| Formula | Case | Functional | Remark | Initial-state chemical shift of the In 1s binding energy from its mean in the defect-free film [eV] | ΔE_B(In 1s, initial state) with respect to the same site in the defect-free cell [eV] |
|---|---|---|---|---|---|
| amorphous InGaZnO4 | In atom (bonded to 5 O; 3.64 Å from the defect) at interstitial H (charge +1; as a hydroxyl; nearest metals Zn at 2.3 Å, In at 2.5 Å, In at 2.6 Å, Ga at 2.8 Å and Zn at 3.0 Å) | r²SCAN | not checked against measurements; a learned potential made the glass; without the cell's charged background, about 0.2 eV higher per unit of positive charge; with the core hole its sign may differ | 0.11 | -0.01 |